Simulation summary

When the etch step *Zr + *OH + HI(g) → *Zr-I + H2O(g) (HI turning OH into H2O) on hydroxylated ZrO₂(1̄11) (monoclinic) bearing 2.3 terminal OH/nm², 2.3 bridging OH/nm² and 2.3 H₂O/nm² (1.33 nm² surface cell) is calculated with rev-vdW-DF2//r2SCAN+rVV10 (remark: not checked against measurements; no saddle was found), the overall barrier (largest rise from any state to a later one, desorption included) is 1.05 eV.
We ran RPBE on rescaled rev-vdW-DF2 geometries on the inward N diffusion step at the RhAl(110) surface terminated by Al and Rh (1.3 N atoms per nm², from the lowest-energy adsorption site to the lowest-energy subsurface site at depth ≤ 2.15 Å) (remark: not checked against measurements) and found that its overall barrier (without zero-point energy) is 1.84 eV.
We ran r2SCAN+rVV10 on the etch step (*Ge)GeF3 + F(g) → *Ge• + GeF4(g) (F• breaking the last Ge-Ge back bond; once the site has reacted with 2 HF) on H-terminated Ge(111) with one H per top-layer Ge atom (1.25 nm² surface cell) (remark: this method missed its lab check on barriers; its electronic state is in doubt; no saddle was found; semilocal DFT tends to lower or remove radicals' barriers) and found that its overall barrier (largest rise from any state to a later one, desorption included) is 0.31 eV.
When near-surface N out-diffusion in W(100) (N areal density 1.2 nm⁻², from the energetically preferred site 2.15–4.3 Å below the surface to that in the top 2.15 Å) is calculated with BEEF-vdW on rescaled rev-vdW-DF2 geometries (remark: the same calculation in rev-vdW-DF2 missed its lab check), the overall barrier (without zero-point energy) is 0.79 eV.
When the etch step *Al + *OH + HF(g) + NH3(g) → *Al-F + H2O(g) + NH3(g) (HF turning OH into H2O, with NH3 as the proton's relay) on hydroxylated α-Al₂O₃(11̄02) (4.1 nm⁻² terminal OH, 4.1 nm⁻² bridging OH) (1.22 nm² surface cell) is calculated with RPBE//r2SCAN+rVV10 (remark: not checked against measurements; a barrierless path may exist; a better way to the gas may need less; a higher saddle may lie on the way; the saddle covers only a later part of the step), the overall barrier (largest rise from any state to a later one, desorption included) is 1.60 eV.
We ran BEEF-vdW on rescaled rev-vdW-DF2 geometries on H migration at Rh(100) (toward the bulk) (10.4 at./nm² of adsorbed H (6 per simulation cell), weakest-bound atom migrating from the shallower (≤ 2.15 Å) to the deeper (2.15–4.3 Å) subsurface region, most stable site in each, others as surface spectators) (remark: not checked against measurements; the saddle leads to a state with another adatom moved) and found that its overall barrier (without zero-point energy) is 0.32 eV.
When the etch step (*O)2SiF2 + HF(g) + H2O(g) → (*O)SiF3 + *OH + H2O(g) (HF breaking the Si-O back bond, with H2O as the proton's relay; once the site has reacted with 2 HF) on α-quartz SiO₂(0001) with a bare, siloxane-reconstructed surface (1.44 nm² surface cell) is calculated with HSE06-D3(BJ)//r2SCAN+rVV10 with a ωB97M-V cluster correction (remark: r2SCAN+rVV10 missed its lab check on barriers; a better way to the gas may need less), the overall barrier (largest rise from any state to a later one, desorption included) is 0.57 eV.
When F migration at Ti(0001) (toward the bulk) (1.9 F atoms per nm², from the lowest-energy adsorption site to the lowest-energy subsurface site at depth ≤ 2.15 Å) is calculated with RPBE on rescaled rev-vdW-DF2 geometries (remark: not checked against measurements; magnetic, but relaxed without spin), the overall barrier (without zero-point energy) is 2.90 eV.
When F out-diffusion at the Si/Ti-terminated C54-TiSi₂(131) surface (axes a < b < c, the most weakly bound atom of an adsorbed layer of 5.4 F atoms/nm² (4 per cell), with the others left on the surface, from its most stable site up to 2.15 Å deep to that on the surface) is calculated with rev-vdW-DF2 (remark: not checked against measurements; the saddle leads to a state with a displaced host atom), the overall barrier (without zero-point energy) is 0.20 eV, the zero-point correction to the barrier is -0.01 eV and the rate prefactor (300 °C) is 4.5e+12 s⁻¹.
We ran rev-vdW-DF2 on near-surface O out-diffusion in Ru(0001) (adsorbate density 15.7 O nm⁻² (9/cell), subsurface-to-surface path of the weakest-bound atom between its lowest-energy sites, initial depth up to 2.15 Å, remaining adsorbates on the surface) (remark: not checked against measurements) and found that its overall barrier (without zero-point energy) is 2.49 eV, its zero-point correction to the barrier is -0.03 eV and its rate prefactor (300 °C) is 8.6e+12 s⁻¹.
When F migration at Cu(110) (toward the bulk) (areal density 1.8 F nm⁻², inward hop from the lowest-energy on-surface site to the lowest-energy site between 2.15 and 4.3 Å deep) is calculated with RPBE on rescaled rev-vdW-DF2 geometries (remark: not checked against measurements; has an imaginary mode, so a lower structure may lie near; a whole plane shifted sideways, so it may depend on the slab's size; the saddle leads to a state with a displaced host atom), the overall barrier (without zero-point energy) is 3.19 eV.
When outward diffusion of F at the Si-terminated tetragonal MoSi2(112) surface (the most weakly bound atom of an adsorbed layer of 4.8 F atoms/nm² (4 per cell), with the others left on the surface, from its most stable site up to 2.15 Å deep to that on the surface) is calculated with RPBE on rescaled rev-vdW-DF2 geometries (remark: not checked against measurements; a host atom moved far off its site; the highest saddle may be that of a move along the surface; the saddle leads to a state with a displaced host atom), the overall barrier (without zero-point energy) is 0.94 eV.
When near-surface diffusion of N away from the bulk in Ni/Si-terminated NiSi(010) (cell convention b < a < c, N, 1.7 nm⁻², most stable site with depth d ≤ 2.15 Å → most stable site on the surface) is calculated with BEEF-vdW on rescaled rev-vdW-DF2 geometries (remark: not checked against measurements; a host atom moved far off its site; metastable, as a structure with a displaced host atom lies lower; a whole plane shifted sideways, so it may depend on the slab's size), the overall barrier (without zero-point energy) is 0.08 eV.
We ran r2SCAN+rVV10 on the etch step *AlF + *N + HF(g) + H2O(g) → *AlF-F + *N-H + H2O(g), where F is shared with Al (HF splitting its H-F bond over AlF and N, with H2O as the proton's relay) on AlN(101̄0) surface passivated with one fluorine atom on every top-layer aluminum and one hydrogen atom on every top-layer nitrogen (0.93 nm² surface cell) (remark: not checked against measurements; a better way to the gas may need less) and found that its overall barrier (largest rise from any state to a later one, desorption included) is 2.63 eV.
We ran RPBE//r2SCAN+rVV10 on the etch step (*Si)GeH2Cl + H(g) → *Si• + GeH3Cl(g) (H• breaking the last Ge-Si back bond, from the Ge side) on Si(111) surface with each topmost Si atom bonded to one H atom (1.15 nm² surface cell) (remark: r2SCAN+rVV10 missed its lab check on barriers; for an etchant aimed at that atom, though a free one may go elsewhere; no saddle was found; semilocal DFT tends to lower or remove radicals' barriers) and found that its overall barrier (largest rise from any state to a later one, desorption included) is 0.00 eV.